Simulation summary

[DFT-PBE] spinel Co3S4, +1.5% (001) biaxial strain: near-Fermi-level density of states (DOS, window half-width ≈ 0.4 eV) = 0.622 states/eV per atom